Calculated properties

According to PBEsol, a zinc substitutional on germanium (ZnGe) (4-fold site) in AgCu4Ge3La2 in #115 (substituted fraction x = 1/12) has a substitution energy of 0.6 eV.

At the LDA level, AuInNi2Sb in #156 shows a density of states within about 0.4 eV of the Fermi level of 0.454 states/eV per atom.

According to r2SCAN+D3(BJ), a mercury substitutional on silver (HgAg) (site 1 of 3) in Ag3CsF6 in #1 (substituted fraction x = 1/9) has a net spin moment of the cell of 1 μB and a largest spin moment on one atom of 0.451 μB.

At the r²SCAN level, the Br2CuLi4N (100) surface in #71 (9.1 Å thick film) shows a mean distance to the nearest neighbour of 2.097 Å, a distance between the film's outermost nuclei of 7.606 Å and a shortest distance between two atoms of 1.772 Å.

According to TM, the Au2V3 (110) surface in #139 (4.3 Å thick film) has a density of states within about 0.2 eV of the Fermi level of 0.936 states/eV per atom.

At the r2SCAN+rVV10 level, the (100) surface of CaNiRuGe2 in I-4m2 (8.0 Å film) shows a surface energy of 1.8 J/m².

At the r²SCAN level, In substituting for Ga in V2RhGa in I4/mmm (1 in 8) shows a lattice constant a of 4.145 Å, a lattice constant c of 12.67 Å, a mean distance from the doped site to its 14 nearest neighbours of 2.832 Å and a change in volume per atom of 1.466 %.

At the r2SCAN+SOC level, the Mo2V5 (100) surface in #12 (13.4 Å thick film) shows a density of states within about 0.2 eV of the Fermi level of 1.072 states/eV per atom.

According to LDA, a neutral iodine interstitial (I_{i}) in iodine in #13 (supercell of 32 atoms) (remark: doubtful) has a net spin moment of the cell of 0.010 μB and a largest spin moment on one atom of 0.000 μB.

At the PBEsol level, Zr substituting for Ca (12-fold site) in Ca3Pd9B2Sn in P-3m1 (1 in 6) shows a density of states within about 0.4 eV of the Fermi level of 0.340 states/eV per atom.

At the r²SCAN level, a neutral missing indium atom (VIn) (site 2 of 2) in In2N8Sc3Y3 in #10 (supercell of 32 atoms) shows a mean outward shift of the defect site's first shell of neighbours of 0.083 Å and a largest shift of a host atom of 0.102 Å.

According to PBEsol, a silicon substitutional on phosphorus (SiP) in MnN4PZn2 in #42 (substituted fraction x = 1/4) (remark: doubtful) has a net spin moment of the cell of 0.263 μB and a largest spin moment on one atom of 3.168 μB.

At the PBEsol+DMFT level, AgCo in #156 shows a largest lasting moment of a d shell in the paramagnet of 1.156 μB and a largest instantaneous moment of a d shell of 1.735 μB.

According to HISS, the BeMgSe2 (010) surface in #8 (9.6 Å thick film) has a calculated band gap of 4.0 eV.

At the LDA level, a neutral Ge vacancy (site 2 of 2) in ScGe2TaO8 in I-4 (24-atom cell) (remark: doubtful) shows a calculated widest gap near the Fermi level of 2.734 eV.

According to HSE06, an antimony substitutional on selenium (SbSe) (next to 1 Si and 1 Sn) in Ge2Se8SiSn in #3 (substituted fraction x = 1/16) has a lattice constant a of 5.999 Å, a lattice constant b of 9.809 Å, a lattice constant c of 6.051 Å, a mean distance from the doped site to its 2 nearest neighbours of 2.691 Å and a change in volume per atom of 1.064 %.

At the HSE06 level, Ba2CaGeTe4 in #10 shows a volume of 36 Å³ per atom.

At the r²SCAN level, the (100) surface of SrMnIrP2 in I-4m2 (5.9 Å film) shows a density of states within about 0.2 eV of the Fermi level of 0.568 states/eV per atom, a spin polarisation near the Fermi level of -32.93 % and a largest spin moment on one atom of 3.133 μB.

According to PBEsol, a neutral missing indium atom (VIn) (next to 8 In and 4 Sc) in In3Sc2 in #83 (supercell of 30 atoms) has a density of states within about 0.4 eV of the Fermi level of 0.708 states/eV per atom.

At the PBEsol level, Ni2TaZn in #123 shows a density of states within about 0.4 eV of the Fermi level of 0.604 states/eV per atom, a shear modulus (Hill average) of 77.43 GPa, a Young's modulus (Hill average) of 205.2 GPa, a Poisson's ratio (Hill average) of 0.325, a longitudinal speed of sound in a polycrystal of 5.005 km/s and a transverse speed of sound in a polycrystal of 2.549 km/s.

According to r²SCAN, a neutral strontium interstitial (Sr_{i}) in Al4SrY in #216 (24-atom supercell, referenced to the pure elements) has a formation energy of 5.6 eV.

At the r²SCAN level, MoPO4F in C2/c shows a density of states within about 0.4 eV of the Fermi level of 0.212 states/eV per atom, a spin polarisation near the Fermi level of 100 % and a largest spin moment on one atom of 1.736 μB.

At the HSE06 level, AlIn2PSb2 in #8 shows a calculated widest gap near the Fermi level of 0.781 eV and a calculated gap between filled and empty levels of 0.781 eV.

At the PBEsol level, AuHfN in #139 shows a density of states within about 0.2 eV of the Fermi level of 0.227 states/eV per atom.

At the HSE06 level, the (11-20) surface of CdCo2F6 in P-31m (10.3 Å film) shows an electron affinity of 3.9 eV.

At the HISS level, a neutral Ag-on-Al antisite in Ag6GaAl in P4/mmm (32-atom cell) shows a density of states within about 0.4 eV of the Fermi level of 0.227 states/eV per atom.

According to rVV10, a neutral selenium antisite on the tin site (SeSn) in Pt2S4Se2Sn in #156 (36-atom supercell, referenced to the pure elements) has a formation energy of 1.5 eV.

At the HSE06 level, the NaPSe3 (010) surface in #12 (7.7 Å thick film) shows an ionization potential of 5.0 eV.

At the r²SCAN level, a neutral missing ruthenium atom (VRu) (next to 3 Al, 4 Nb and 1 Ti) in AlNb2Ru4Ti in #166 (supercell of 32 atoms) shows a mean outward shift of the defect site's first shell of neighbours of -0.080 Å and a largest shift of a host atom of 0.156 Å.

According to HSE06, AsCdPSn in #24 has a calculated widest gap near the Fermi level of 0.696 eV and a calculated gap between filled and empty levels of 0.696 eV.

At the HSE06 level, Bi substituting for Sc in ScCoBN in P4/nmm (1 in 8) shows a substitution energy of 6.9 eV.

At the r²SCAN level, Ti5WGe2Si2 in Cmmm shows a density of states within about 0.2 eV of the Fermi level of 0.725 states/eV per atom.